1. Mn2CoPt8 in C2/m: r2SCAN volume 14.8 A^3/atom
2. monoclinic RbGeVTe3 in No. 11: r²SCAN+rVV10 volume 31.6 A^3/atom
3. Ti2RuCu in P4/mmm: r2SCAN ratio of absorption cross-section to particle volume for a small sphere suspended in water at wavelengths of 400 to 700 nm 11 μm²/μm³, ratio of absorption cross-section to particle volume for a small sphere suspended in water at wavelengths of 700 to 1350 nm 5.1 μm²/μm³
4. cubic LiZnN in No. 216: r²SCAN shifted to the HSE06 gap direct-transition absorption coefficient α(589 nm) 4.9 per μm, ideal solar conversion efficiency of a 0.5 micron thick PV cell without phonon-assisted absorption 24.3 %
5. tetragonal Hf2Pd9Sb in No. 123: r2SCAN CIE 1976 lightness 81, CIELAB a* -1, yellowness (b*) -2, C* (CIELAB color) 2
6. monoclinic Li3Ge3P7 in No. 11: r2SCAN minimum P–P interatomic distance 2.21 angstrom, closest Ge–P contact distance 2.29 angstrom, closest Li–P contact distance 2.46 angstrom
7. orthorhombic Ba2AgSe3 in No. 63: r²SCAN+rVV10 CIE 1976 lightness 40, CIELAB a* -2, yellowness (b*) -15, C* (CIELAB color) 15
8. rhombohedral BaMg2Au2Sn2 in No. 166: r2SCAN mean ε2 over 800–2500 nm (interband only, no Drude term) 12